elementary step cyclo[C(CHCH2)CHCHCHCH]* + O* -> cyclo[C(CHCH)CHCHCHCH]* + OH* on the Ru(10-11) surface; optB88-vdW//rev-vdW-DF2 (remark: not checked against measurements); energy change of the surface reaction, each species adsorbed on its own: 0.37 eV
SiFI3* → SiFI2* + I* on Ru/Si-terminated RuSi(110) with the CsCl structure; optB88-vdW//rev-vdW-DF2 (remark: not checked against measurements); energy change of the surface reaction, each species adsorbed on its own: -1.94 eV
bare molybdenum(110), reaction AlEt3 → AlEt2* + Et* (AlEt3 = triethylaluminium) at a full inhibitor layer of aniline (bound by aniline → C6H6N* + ½ H2; 2.6 per nm²), less one molecule per cell,, in-plane cell area 1.54 nm²; optB88-vdW//r²SCAN+rVV10 (remark: not checked against measurements); ΔE_rxn (separated reactants → adsorbed products): -1.71 eV
Rh(CH2CHCH)* → Rh* + CH2CHCH* on the Rh(111) surface; optB88-vdW//rev-vdW-DF2 (remark: this method puts whole depositions too far uphill); energy change of the surface reaction, each species adsorbed on its own: 0.44 eV